DFT results

Nb1 O8 Ta1 Y2 (P-4m2, No. 115), 2 + 2 superlattice | optB88-vdW (remark: doubtful: it includes the strain energy of another functional's geometry) | enthalpy of formation -3.44 eV per atom